Computed values

Crystal; Space group; Case; Method; Remark; Result
the Al adatom on Al-terminated D023 Al3Zr(112); -; ideal cut, lowest-energy termination; RPBE + transition-state theory with r²SCAN vibrations; the same calculation in r2SCAN missed its lab check on pure metals' adatoms; "log10 of the defect's own diffusion coefficient in cm²/s at 300 °C (along [-110]) -3.7; log10 of the surface mass-transport diffusivity δD in cm³/s at 100 °C (along [-110], stoichiometric crystal) -20.4; log10 of the surface mass-transport diffusivity δD in cm³/s at 300 °C (along [-110], stoichiometric crystal) -16.5; log10 of the surface mass-transport diffusivity δD in cm³/s at 400 °C (along [-110], stoichiometric crystal) -15.5"
bare Cu(111) vs. a-SiO2 (4.1 OH/nm²); -; "initial uptake of HfI4 after the inhibitor pyridine (100 Pa; a layer with a one-molecule gap in each cell wherever it stays), precursor at 10 Pa"; transition-state theory on optB88-vdW//r²SCAN+rVV10 (no better than guessing on published processes); "r2SCAN+rVV10 missed its lab check on sticking probabilities; first steps on ideal surfaces, not a film's selectivity; one patch of a glass that a learned potential made; the reference surface relaxed to a lower form; the slab has a lower form; this approach missed its lab check on selectivity; uptake on Cu(111) may be too low"; "log10 of the uptake rate on Cu(111) over that on SiO2 (150 °C) 0.0; log10 of the uptake rate on Cu(111) over that on SiO2 (250 °C) 0.0; log10 of the uptake rate on Cu(111) over that on SiO2 (350 °C) -0.8"
AlH(CH3)I* → AlHI* + CH3* on Al-terminated Al3Ti(110); -; -; harmonic transition-state theory on optB88-vdW//rev-vdW-DF2; the same calculation in rev-vdW-DF2 missed its lab check on barriers; "log10 of the forward rate constant in s⁻¹ (200 °C) 7.7; log10 of the forward rate constant in s⁻¹ (300 °C) 8.4; log10 of the forward rate constant in s⁻¹ (400 °C) 8.9; log10 of the backward rate constant in s⁻¹ (300 °C, per site at unit coverages) 11.8; log10 of the reaction probability per collision from the gas (300 °C) 0.0"
beta-silicon nitride; -; vacancy-vacancy pair (V_Si–V_N), on the N site with 3 Si neighbours at a mean 1.73 Å, net spin 1 μB at charge -2 and 0 μB at charge -3; HISS; "one charge is never the lowest (negative U); such values missed their lab check"; "vertical emission energy if radiative (electron capture at charge -2) 2.67 eV; vertical photoionization energy (electron release from charge -3) 4.63 eV; vertical emission energy if radiative (hole capture at charge -3) 1.99 eV; vertical photoionization energy (hole release from charge -2) 3.96 eV"
alpha-quartz silica; -; C interstitial, charge -1, spin 1/2, about C1 symmetry, nucleus: O with 2 Si at 1.61 to 1.63 Å, 2.87 Å from the atom with the most spin, the higher in isotropic coupling's size of 2 such; HSE06; -; "principal ¹⁷O hyperfine value (smallest in size) -2.82 MHz; principal ¹⁷O hyperfine value (middle in size) -2.91 MHz; principal ¹⁷O hyperfine value (largest in size) -12.5 MHz; core-polarization part of the isotropic ¹⁷O hyperfine coupling 2.35 MHz"
the reaction CHCHCHCHCH* + O* → CHCHCHCCH* + OH* on Cu(111); -; -; optB88-vdW//rev-vdW-DF2; the same calculation in rev-vdW-DF2 missed its lab check; activation barrier from the separately adsorbed reactants 1.25 eV
aluminum antimonide; F-43m; Ge dopant on a Sb site, charge -1, no free-carrier scattering, 1e20 defects/cm³; r²SCAN + T-matrix and Boltzmann transport; "this method missed its lab check on dopants that give free carriers; the defect's scattering is probably a little low"; "lattice thermal conductivity at 200 K 60.6 W/(m K); lattice thermal conductivity at 400 K 31.4 W/(m K); lattice thermal conductivity at 600 K 20.6 W/(m K)"
C54 TiSi2(001) / one sheet of h-BN / C54 TiSi2(001) junction; -; listed from the bottom up, matched at 1:4:1 surface cells, strained by up to 2.8%, each crystal's close-packed rows turned from the last one's by 29° then 29°, with a the shortest axis and c the longest, taking the sheet's zigzag rows; r²SCAN+rVV10; "the same calculation in r2SCAN missed its lab check; an idealized interface"; work of adhesion (between the h-BN and the upper TiSi2) 0.54 J/m²
Co monomer on a monolayer of Ag strained pseudomorphically to Pt(111); -; -; PBEsol; "not checked against measurements; the added element's arrangement is assumed"; hopping diffusion barrier in the easiest direction 0.071 eV
Si dangling bond (backed by two Si and one O) with added F near the interface of HfO2/nitrided SiO2 on Si(001); -; 0.4 Å into the Si from interface 4, the lower (001) face of Si against SiO2; r2SCAN; "one site in one model; the site was built around H, so may be tight; a lower structure may be missing; not checked against measurements"; "passivation reaction energy (negative if exothermic) exchanging atoms with F2 molecules (Fermi level at mid-gap of Si) -5.47 eV; passivation reaction energy (negative if exothermic) from HF, releasing 1/2 H2 (Fermi level at mid-gap of Si) -2.65 eV"
the gas-phase abstraction Cu(acac)2 + OH → Cu(CH3C(O)CHC(CH2)O)(acac) + H2O; -; acac: acetylacetonate; PW6B95-D3(BJ)//ωB97X-D3(BJ); the same calculation in ωB97M-V missed its lab check on transition metals' reaction enthalpies; reaction enthalpy at 298 K -98.3 kJ/mol
gaseous c-C5F8⁻; -; doublet, anion of: octafluorocyclopentene; ωB97X-D3(BJ); -; zero-point energy 1.374 eV
surface reaction CH4* → CH3* + H* on the Ni-terminated δ-Ni2Si(100) surface (axes b < a < c); -; -; rev-vdW-DF2; -; "C-H distance in the transition state (breaking bond) 1.71 Å; magnitude of the transition state's imaginary frequency (rigid slab) 832 cm-1; net Bader charge on the adsorbate in the transition state -0.16 e; zero-point correction to the forward barrier -0.13 eV"
decomposition of surface-bound CH3CH2C to surface-bound CH3CHC and hydrogen adatom on Ru(0001); -; -; rev-vdW-DF2; not checked against measurements; reaction energy (each species adsorbed separately) -0.20 eV
periodic stack of TiO2 and ZrO2 (100) layers sharing one rutile lattice; -; 5 and 1 cation planes in turn, stress-free, space group P2, the ideal rutile cell's axes; r²SCAN+rVV10; "this method missed its lab check; the rutile cell can't hold a distortion that may lower it; functionals disagree on how polar it is; the cell is polar, so this may be a frozen ferroelectric's response; undoped rutile TiO2 comes out much too soft"; "soft-mode frequency along a 136 cm-1; soft-mode frequency along b 136 cm-1; soft-mode frequency along c 84 cm-1; soft-mode share of the ionic permittivity along a 0.15; soft-mode share of the ionic permittivity along b 0.61; soft-mode share of the ionic permittivity along c 0.54"
a free-standing (0001) film of 2 cation layers cut from hexagonal (P-3m1) La2O3; -; indexed on a 3.9 × 3.9 × 6.1 Å cell, bare; one-shot HSE06 on r²SCAN+rVV10 orbitals and geometries; "not checked against measurements; the k-mesh can miss a band edge"; "ionisation energy (mean of both faces) 6.53 eV; electron affinity (mean of both faces) 1.31 eV; theoretical band gap (counting any surface states) 5.23 eV"
a-InGaZnO4 at a low density of 5.53 g/cm³; -; "In atom (with a share of the trapped electrons; neighbours O at 2.02, 2.21 and 2.32 Å; nearest metal Zn at 2.43 Å; 2.98 Å from the defect) at an O vacancy holding one H (charge -1; as H on metal; the missing O was bonded to 3 In and 1 Ga; nearest metals Ga at 1.9 Å, In at 2.6 Å, In at 2.7 Å, In at 3.1 Å and Ga at 3.2 Å)"; LAK on r²SCAN geometries; "such values missed their lab check, which had only other elements; a learned potential made the glass; metals trap two of the electrons, and in HSE06 such forms are almost never as stable as charge +1; includes a lasting rearrangement of the glass"; "quadrupole coupling C_Q of ¹¹⁵In -579 MHz; field-gradient asymmetry η 0.17"
amorphous phase of In-Ga-Zn-O with 1:1:4 cation stoichiometry; -; "O atom (neighbours Ga at 1.83 Å (which has 4 O), Ga at 1.85 Å (4 O), In at 2.23 Å (6 O); 2.88 Å from the defect) at an O vacancy holding one H (charge +1; as H on metal; the missing O was bonded to 1 In, 1 Ga and 1 Zn; nearest metals In at 1.8 Å, Zn at 2.5 Å, Ga at 2.6 Å, In at 3.2 Å and Zn at 3.4 Å)"; r²SCAN ΔSCF; "not checked against measurements; a learned potential made the glass; without the cell's charged background, about 0.2 eV higher per unit of positive charge"; core-level O 1s binding-energy shift (relative to its element's mean in the defect-free film) 0.76 eV
otherwise hydrogen-covered germanium (001)-(2×1) surface; -; "reaction SiH4(g) → SiH3* + H* (dissociative adsorption; SiH3 goes to the Ge atom and H to the Sn atom) at the two atoms of one dimer (bare Ge and bare Sn), 2.56 nm² cell"; RPBE//r²SCAN+rVV10; not checked against measurements; "adsorption energy before reaction (negative if bound) 0.08 eV; reaction energy (from the separated reactants to the product) -0.60 eV"
wurtzite-type AlN with Y substituting 8.33% of the cations in c-axis-oriented columns; -; stress-free, Al44Y4N48 cell; r2SCAN; the same calculation in r2SCAN+rVV10 missed its lab check; "optical permittivity perpendicular to c 4.46; optical permittivity along c 4.55"
a C dangling bond (backed by three Si) near the interface of Al2O3 on 4H-SiC(0001); -; 1.0 Å into the 4H-SiC from interface 2, the C face, (000-1), of 4H-SiC against Al2O3, total charge +1, reaction: among the atoms of C-H + H on an anion, a step that breaks C-H, O-Al and O-H and forms C-H, O-H and Al-O; HISS; "one path at one site in one model; a more direct path may be much lower; not checked against measurements"; energy of the transition state relative to the neutral dangling bond alone, H2 in the gas and a hole at the valence edge of 4H-SiC -1.37 eV
bare W(110) versus amorphous SiO2 with 4.1 OH per nm²; -; "initial uptake of tetraisopropoxohafnium after the inhibitor aniline (100 Pa; a full layer wherever it stays), precursor at 10 Pa"; transition-state theory on r²SCAN+rVV10 (no better than guessing on published processes); "this method missed its lab check on sticking probabilities; first steps on ideal surfaces, not a film's selectivity; one patch of a glass that a learned potential made; the slab has a lower form; this approach missed its lab check on selectivity; uptake on W(110) may be too high"; "log10 of the uptake rate on W(110) over that on SiO2 (150 °C) 0.0; log10 of the uptake rate on W(110) over that on SiO2 (250 °C) 0.0; log10 of the uptake rate on W(110) over that on SiO2 (350 °C) 0.0"
ruthenium cluster (n = 3) on a monolayer MoS2 support; -; unreacted with the surface; PBEsol; the same calculation in r2SCAN+rVV10 missed its lab check; energy of the heaped or upright form less the flat-lying form 1.05 eV
gas-phase dissociative electron attachment e⁻ + acnac → CH3NCCHC(O)CH3 + CH3⁻; -; parent molecule: the neutral radical of the 4-methylamino-3-penten-2-onato ligand; B2GP-PLYP-D3(BJ)//ωB97X-D3(BJ); not checked against measurements; thermochemical threshold energy at 0 K 1.44 eV
gaseous TiF3(NH3)⁻; -; singlet, in loosely held pieces, anion of: amminetrifluorotitanium; PBE0-D3(BJ)//ωB97X-D3(BJ); a ground state's spin is unsure; electronic energy of the triplet relative to the singlet -0.06 eV
AlN (wurtzite), Li content 8.33% and P content 8.33% of cation sites; -; stress-free, one quasi-random Al40Li4P4N48 cell; r²SCAN+rVV10; -; "density 3.194 g/cm³; effective polar phonon frequency (perpendicular to c) 616 cm-1; effective polar phonon frequency (along c) 524 cm-1"
homogeneous gas reaction IrCl3 + H → IrCl2 + HCl (abstraction by H); -; -; PBE0-D3(BJ)//ωB97X-D3(BJ); "the same calculation in ωB97M-V missed its lab check on transition metals' reaction enthalpies; strong spin-orbit coupling is left out"; reaction enthalpy at 298 K -177.1 kJ/mol
uncovered (111) face of iridium; -; Hf atom (bonded to 4 Cl, and to 2 Ir of the surface) of intact adsorbed HfCl4, coverage 0.98 per nm²; r²SCAN on r²SCAN+rVV10 geometries; -; "Bader charge of Hf (ground state) 2.15 e; Bader charge of Hf (with the core hole, counting its charge) 1.95 e; adsorbate's gain of Bader electrons with the core hole (which overstates the charge transfer) 1.00"
HfO2 (amorphous) contacted on both sides by TiN(001); -; "Ti atom (bonded to 1 O at 2.05 Å and 5 N at 2.08 to 2.12 Å; bonded to the added O; 2.1 Å into the electrode from the electrode's outer plane) at O on N's site (in the electrode's outer plane) in a stack"; PBEsol ΔSCF on r²SCAN geometries; "atoms' shifts narrowly missed their lab check; one small model of the interface; the stack has a lower, rebuilt form"; "core-level Ti 2p binding-energy shift (relative to the same atom without the defect) 0.14 eV; initial-state part of the Ti 2p shift (relative to the same atom without the defect) 0.20 eV; final-state (screening) part of the Ti 2p shift (relative to the same atom without the defect) -0.06 eV"
Cl-covered Si(001)-2×1; -; "reaction SiH4(g) + Cl* → SiH3* + HCl(g) (exchange with a surface group; the two bonds swap partners) at a surface Si atom, 2.36 nm² cell"; ωB97M-V//r²SCAN+rVV10; "not checked against measurements; other bonds change too"; "activation barrier (from the adsorbed state) 2.02 eV; transition-state energy (relative to the separated reactants) 1.88 eV; reverse barrier (from the adsorbed products) 1.22 eV"
In-doped wurtzite AlN with In on 4.17% of cation sites; -; stress-free, one quasi-random Al46In2N48 cell; LDA; not checked against measurements; "lattice constant a 3.105 Å; lattice constant c 4.978 Å"
hydrogenated silicon-rich silicon nitride (SRN, a-SiN:H, H atomic fraction 13%) represented by Si52N56H16; -; one H2O molecule, at one cell's lowest site, centred 1.98 Å from the nearest atom of the undisturbed glass, closest contact H to H 1.79 Å; r²SCAN+rVV10; "not checked against measurements; the glass is a bond-switching model; for the intact gas, which may also react with the glass"; "solution energy (from the free gas, negative if bound) -0.33 eV; zero-point correction to the solution energy 0.11 eV"